## AgCuCr2O4 (C2/m), +4.5% shear strain between [100] and [010]
GGA-PBEsol results
remark: doubtful
shear stress: 1.133 GPa

## LiNiO6Br (P312, no. 149), fixed LiNiO6I cell
GGA-PBE results
remark: doubtful
average high-frequency dielectric constant: 7.565